Computed values

N12 run on Fe2Co2Al3Si (P4/mmm, tetragonal), P4/mmm order with 17% unlike pairs (remark: doubtful) finished: magnetic moment per atom = 0.02 Bohr magnetons per atom
r²SCAN+rVV10 run on VMo2Se4Te2 (P3m1, trigonal) finished: atomic volume = 23.0 Å³ per atom
r²SCAN run on WNb (Cmme, orthorhombic) finished: calculated density = 13.65 g/cm3, average nearest-neighbour interatomic distance = 2.749 Å, length of lattice vector a = 3.212 Å, b-axis lattice constant = 4.574 Å, unit-cell edge length c = 9.168 Å, average of the 8 shortest interatomic distances from the Nb site = 2.822 Å
WC run on Fe6SnSi (R-3m, rhombohedral) finished: enthalpy of formation = -0.13 eV per atom
HSE run on Cs4RhO4 (C2/m) finished: calculated energy band gap = 2.40 eV
GGA-PBEsol run on Zn7CuO8 (P4/mmm, tetragonal) finished: θ_D from the mean sound velocity = 473.8 K
PET-OMAD-S (machine-learned potential) run on BaNb5O8 (P4/m, tetragonal), -0.75% biaxial strain in the (001) plane finished: atomic volume = 12.6 Å³ per atom
r²SCAN run on Ti5Al2C3 MAX phase, +2% biaxial strain in the (11-20) plane finished: atomic volume = 13.6 Å³ per atom
rev-vdW-DF2 run on GeSb4Se7 (P-3m1, trigonal), +1.5% uniaxial strain along [1-100], other dimensions held finished: strain energy E_s = 1.633 meV per atom, axial stress under uniaxial loading (tensile positive) = 1.338 GPa
MS-B86bl run on Ba3TaTi2O9 (P-3m1, trigonal) (remark: doubtful: it includes the strain energy of another functional's geometry) finished: enthalpy of formation = -2.98 eV per atom
PET-MAD-S 1.6 (machine-learned potential) run on RbKGeF6 (P312) finished: stiffness matrix element C44 = 9.93 GPa, Poisson's ratio ν_H in the Hill approximation = 0.311, v_L (polycrystal) = 3.253 km/s, shear sound speed (polycrystalline) = 1.705 km/s, θ_D from the mean sound velocity = 212.1 K
r²SCAN run on RbTlP (C2/m) finished: average of the 4 shortest interatomic distances from the Tl site = 2.832 Å
GGA-PBEsol run on PtAg3Cu4 (Pmm2), +0.75% biaxial strain in the (010) plane finished: mean density of states in a window of roughly ±0.2 eV centred on E_F = 0.250 states/eV per atom, strain energy E_s = 0.729 meV per atom, average in-plane normal stress (+ tensile, − compressive) = 1.089 GPa
GGA-PBEsol run on Pd7Sn3 (C2/m, monoclinic), +3% biaxial strain in the (001) plane finished: atomic volume = 16.5 Å³ per atom
r²SCAN+SOC run on VPt4Si5 (P3m1, trigonal), +2.4% biaxial strain in the (0001) plane finished: mean density of states in a window of roughly ±0.2 eV centred on E_F = 0.340 states/eV per atom, strain energy E_s = 17.71 meV per atom, average in-plane normal stress (+ tensile, − compressive) = 7.195 GPa
HSE run on Sn2ZnS2Se (Cmc21, orthorhombic) finished: calculated energy band gap = 1.58 eV
WC run on FeRhPt (I4mm) (remark: not the ground state) finished: mean density of states in a window of roughly ±0.2 eV centred on E_F = 1.325 states/eV per atom, average v_F = 3.408 10⁵ m/s, spin polarization near E_F = 26.58 %, largest local magnetic moment (spin contribution) = 2.552 Bohr magnetons
LDA run on MnCoNi2 (Pmmm, orthorhombic), +1.5% biaxial strain in the (001) plane finished: mean density of states in a window of roughly ±0.4 eV centred on E_F = 1.341 states/eV per atom, largest local magnetic moment (spin contribution) = 2.656 Bohr magnetons
GGA-PBEsol run on ScGaBr6 (Fm-3m, cubic) finished: K_0 = 37 GPa
GGA-PBEsol run on La4Os4AlGa (C2, monoclinic) finished: atomic volume = 21.8 Å³ per atom
PET-MAD-S 1.6 (machine-learned potential) run on Ba3Ag2Bi4 (C2/m, monoclinic), on the lattice of Ba3Ag2Sb4 (remark: doubtful: a control may not isolate what it is meant to, or may not be quite as described) finished: Hill shear modulus = 7.92 GPa, E_Hill = 21.65 GPa
vdW-DF run on BaFe4O7 (P63/m, hexagonal) (remark: not the ground state) finished: mean density of states in a window of roughly ±0.4 eV centred on E_F = 0.844 states/eV per atom, spin polarization near E_F = -24.75 %, largest local magnetic moment (spin contribution) = 3.616 Bohr magnetons
MGGAC run on Sr2HfNiO6 (P4/mmm, tetragonal), P4/mmm order with 33% unlike pairs (remark: doubtful) finished: magnetic moment per atom = 0.00 Bohr magnetons per atom
HISS run on CoPtSi2 (Pmc21, orthorhombic) finished: θ_D from the mean sound velocity = 516.5 K